First-principles data

P-3m1 HfS2(0001) on P63/mmc YCuO2(11-20) | r²SCAN+rVV10 with HSE06 band edges | band offset VBM(film) − VBM(substrate) -0.836 eV | band offset CBM(film) − CBM(substrate) -2.92 eV
hexagonal scandium oxysulfide (0001)/orthorhombic ScAlN2(100) [wurtzite (11-20)] heterostructure | r²SCAN+rVV10 with HSE06 band edges | band offset VBM(film) − VBM(substrate) 0.277 eV | band offset CBM(film) − CBM(substrate) -0.689 eV